PBEsol run on rhodium metal (space group Fm3̄m), Sb on Rh's site at the 1/2⟨110⟩ edge dislocation, dislocation with b = 1/2⟨110⟩ lying along ⟨112⟩ in the (111) slip plane, defect–image distance 9.3 Å along the line finished: distance from Sb to its nearest atom (at the core) = 2.65 Å, Löwdin charge of Sb (at the core) = 0.12 e, distance of its best site from the core's centre = 3.4 Å, excess Voronoi volume of its best site in the clean core = 4.5 %
r2SCAN run on GaAs (space group F-43m), Sb on As's site at the Ga core of the perfect 60° dislocation, Burgers vector 1/2⟨110⟩, line along ⟨110⟩, glide plane (111), core structure: glide set, with a 5/7 ring and a single period, one defect per 16.0 Å of line finished: distance from Sb to its nearest atom (in the bulk, charge 0) = 2.59 Å, Löwdin charge of Sb (in the bulk, charge 0) = 0.22 e, relaxation volume (in the bulk, charge 0) = 11.3 Å³